{"compound": "non-crystalline InGaZnO4 bearing 6.9 surface OH groups per nm²", "system": "reaction O-H* + SnMe(NMe2)3 → O-SnMe(NMe2)2* + HNMe2 (first ligand exchange), periodic cell with a 1.16 nm² cross section", "method": "HSE06-D3(BJ)//r²SCAN+rVV10", "remark": "not checked against measurements; one patch of a glass that a learned potential made", "reactant adsorption energy (negative if bound) [eV]": -1.83, "reaction energy from separated reactants to separated products [eV]": -2.01, "reaction energy ΔEr before product desorption, referenced to the separated reactants [eV]": -2.81, "desorption energy of the gas-phase product [eV]": 0.80}
{"compound": "alpha-cristobalite SiO2 (101) surface, single silanol coverage 4.9 /nm²", "system": "reaction O-Y(C5H5)2* + O3 → O-Y(C5H5)(C5H5O3)* (oxidant's insertion; following O-H* + YCp3 → O-Y(C5H5)2* + CpH; the grafted Y is bonded to one O and one OH of the surface), 1.63 nm² slab cell", "method": "HSE06-D3(BJ)//r²SCAN+rVV10", "remark": "not checked against measurements; its electronic state is in doubt", "adsorption energy before reaction (negative if bound) [eV]": -0.29}
{"compound": "bare silicon (100) surface with p(2×2) buckled dimers", "system": "reaction AlCl3 → AlCl2* + Cl* (dissociative adsorption), periodic cell with a 1.18 nm² cross section", "method": "r²SCAN+rVV10", "remark": "not checked against measurements", "reactant adsorption energy (negative if bound) [eV]": -2.21, "reaction energy ΔEr with respect to the isolated reactants [eV]": -2.08, "reaction energy from the separated reactants to the product, at the best site found [eV]": -2.30}
{"compound": "dimerized Ge(100)-(2×1) with one OH at the same end of every dimer in the row and one H at the opposite end", "system": "etch step (*Ge)2(*GeH)Ge(OH) + HF(g) → (*Ge)2GeF(OH) + *GeH2 (HF breaking the Ge-Ge dimer bond), at the Ge whose 2.51 Å bond ruptures, initially bound to O at 1.80 Å and to Ge at 2.44, 2.45 and 2.51 Å, lateral cell area 1.28 nm²", "method": "HSE06-D3(BJ)//r²SCAN+rVV10", "remark": "not checked against measurements", "reactant adsorption energy (negative if bound) [eV]": -0.74, "ΔE_rxn from isolated reactants to product [eV]": -0.42}
{"compound": "clean Al-adatom AlN(000-1)-(2×2) surface", "system": "reaction PH3(g) → PH2* + H* (dissociative adsorption; PH2 goes to the Al adatom and H to the N rest atom) at an adatom and the nearest rest atom (bare Al and bare N), 1.00 nm² slab cell", "method": "HSE06-D3(BJ)//r²SCAN+rVV10", "remark": "not checked against measurements", "adsorption energy before reaction (negative if bound) [eV]": -1.32, "energy of reaction, from isolated reactants to product [eV]": -3.24}
{"compound": "Si0.5Ge0.5(100)-(2×1) slab with every dimer atom bonded to a single H", "system": "etch step (*Si)2(*SiH)GeF + HF(g) → (*Si)2GeF2 + *SiH2 (HF breaking the Ge-Si dimer bond), initial Ge site coordination: 1 F at 1.76 Å + 3 Si at 2.40/2.41/2.45 Å, A_cell = 1.22 nm²", "method": "rev-vdW-DF2//r²SCAN+rVV10", "remark": "not checked against measurements; one random arrangement of the alloy", "adsorption energy before reaction (negative if bound) [eV]": -0.51}
{"compound": "β-Si3N4(0001) with surface group densities of 6.0 nm⁻² for NH2 and 6.0 nm⁻² for NH", "system": "etch step (*N)Si(OH)3 + H2O(g) → *NH + Si(OH)4(g) (H2O breaking the last Si-N back bond, with a neighbouring group of the surface as the proton's relay; once the site has reacted with 2 H2O), periodic slab with a lateral area of 1.50 nm²", "method": "rev-vdW-DF2//r²SCAN+rVV10", "remark": "not checked against measurements", "reactant adsorption energy (negative if bound) [eV]": -0.61, "reaction energy from separated reactants to separated products [eV]": -0.04, "reaction energy before product desorption (relative to isolated reactants) [eV]": -1.10, "desorption energy of the gas-phase product [eV]": 1.06}
{"compound": "clean (110) surface of InP", "system": "etch step *InCl + Cl2(g) → *InCl-Cl + Cl (on 1 P), where Cl is shared with In (Cl2 splitting its Cl-Cl bond; once the site has reacted with 1 Cl2), lateral cell area of 1.47 nm²", "method": "HSE06-D3(BJ)//r²SCAN+rVV10", "remark": "not checked against measurements", "adsorption energy before reaction (negative if bound) [eV]": -0.63, "reaction energy referenced to the separated reactants [eV]": -2.31}
{"compound": "hydroxylated Al2O3(0001) of the α phase, with 15.3 bridging OH groups per nm²", "system": "reaction O-H* + ZrI4 → O-ZrI3* + HI (first ligand exchange), periodic cell with a 1.37 nm² cross section", "method": "RPBE//r²SCAN+rVV10", "remark": "not checked against measurements", "reactant adsorption energy (negative if bound) [eV]": -0.51, "reaction energy from separated reactants to separated products [eV]": 0.02, "E_rxn at the preferred site among those considered (non-interacting reactants to non-interacting products) [eV]": -0.51, "reaction energy ΔEr before product desorption, referenced to the separated reactants [eV]": -0.01, "desorption energy of the gas-phase product [eV]": 0.03}
{"compound": "glassy HfF4", "system": "ligand transfer F* + BBr3 → Br* + BFBr2, which hands Br to a top Hf atom (originally bonded to 6 F), lateral cell area of 1.39 nm²", "method": "RPBE//r²SCAN+rVV10", "remark": "not checked against measurements; one site of one small amorphous model", "adsorption energy before reaction (negative if bound) [eV]": 0.57, "reaction energy from the separated reactants to the separated products [eV]": -0.40, "ΔE from separated reactants to adsorbed products, prior to desorption [eV]": 0.34, "product desorption energy [eV]": -0.73}
{"compound": "otherwise H-terminated diamond (110) surface", "system": "reaction H(g) + SiH3* → SiH2* + H2(g) (abstraction by a radical) at a surface C atom, co-adsorbed H on an adjacent C, slab supercell with 1.07 nm² surface area per side", "method": "rev-vdW-DF2//r²SCAN+rVV10", "remark": "not checked against measurements", "adsorption energy before reaction (negative if bound) [eV]": -0.06, "reaction energy from separated reactants to separated products [eV]": -1.01, "energy of the adsorbed products relative to the separated reactants, before desorption [eV]": -1.07, "desorption energy of the gaseous product [eV]": 0.06}
{"compound": "clean InAs(001)-β2(2×4)", "system": "reaction CBr4(g) → CBr3* + Br* (dissociative adsorption; CBr3 goes to the As atom and Br to the In atom) at a threefold atom at the trench's edge and the dimer atom that it bears (bare In and bare As), 2.96 nm² cell", "method": "r²SCAN+rVV10", "remark": "not checked against measurements", "adsorption energy before reaction (negative if bound) [eV]": -0.83, "energy of reaction, from isolated reactants to product [eV]": -2.54}
{"compound": "hydroxylated monoclinic HfO2(-111), with 2.3 terminal OH and 2.3 bridging OH per nm²", "system": "reaction O-W(NtBu)2(NMe2)* + H2O → O-W(NtBu)2(OH)* + HNMe2 (co-reactant's ligand exchange; following O-H* + W(NtBu)2(NMe2)2 → O-W(NtBu)2(NMe2)* + HNMe2; the grafted W is bonded to two O of the surface), 1.31 nm² cell", "method": "rev-vdW-DF2//r²SCAN+rVV10", "remark": "not checked against measurements", "adsorption energy before reaction (negative if bound) [eV]": -1.15, "reaction energy from separated reactants to separated products [eV]": -0.33, "energy change from the separated reactants to the separated products, at the energetically preferred site found [eV]": -0.50, "energy of the adsorbed products relative to the separated reactants, before desorption [eV]": -0.91, "desorption energy of the gaseous product [eV]": 0.58}
{"compound": "hydroxyl-terminated β-Ga2O3(010), 5.8 terminal OH and 5.8 bridging OH per nm²", "system": "reaction O-H* + In(NMe2)3 → O-In(NMe2)2* + HNMe2 (first ligand exchange), 1.37 nm² slab cell", "method": "rev-vdW-DF2//r²SCAN+rVV10", "remark": "not checked against measurements; a more strongly bound state lies off this path", "adsorption energy before reaction (negative if bound) [eV]": -1.84}
{"compound": "otherwise H-covered GaN(0001)", "system": "reaction H2O(g) + CH3* → OH* + CH4(g) (exchange with a surface group; the molecule's H atom bonds to the surface group's C atom, and the rest of the molecule stays on the surface) at a surface Ga atom, H on three top atoms in four, a neighbouring Ga bears H, 1.05 nm² cell", "method": "rev-vdW-DF2//r²SCAN+rVV10", "remark": "not checked against measurements", "adsorption energy before reaction (negative if bound) [eV]": -1.18, "reaction energy from separated reactants to separated products [eV]": -0.56, "energy of the adsorbed products relative to the separated reactants, before desorption [eV]": -0.83, "desorption energy of the gaseous product [eV]": 0.27}
{"compound": "otherwise H-covered 3C-SiC(001)-2×1", "system": "reaction H(g) + Cl* → HCl(g) (abstraction by a radical) at a surface Si atom, co-adsorbed H on an adjacent Si, slab supercell with 1.52 nm² surface area per side", "method": "HSE06-D3(BJ)//r²SCAN+rVV10", "remark": "not checked against measurements", "adsorption energy before reaction (negative if bound) [eV]": -0.04, "reaction energy from separated reactants to separated products [eV]": 0.07, "energy of the adsorbed products relative to the separated reactants, before desorption [eV]": -0.08, "desorption energy of the gaseous product [eV]": 0.15}